Calculated properties

| Compound | Space group | Functional | Static relative permittivity |
|---|---|---|---|
| Ba₂Cr₂Ti₄O₁₃ | C2/m | r2SCAN+U and HSE06 | 22.0 |
| V2O3F | Cmcm | r2SCAN+U and HSE06 | 12.1 |
| Sr₂Ti₆O₁₁N₂ | Cm | r2SCAN | 34.0 |
| Mg₆CdZnO₈ | P4/mmm | r2SCAN | 14.5 |
| La₂GeS₅ | P2₁/c | r2SCAN | 15.6 |
| Li₃Sr₂NbN₄ | Pnnm | r2SCAN | 16.5 |
| SrAgSF | P4/nmm | r2SCAN | 21.3 |
| Y₂MoO₆ | C2/c | r2SCAN | 17.5 |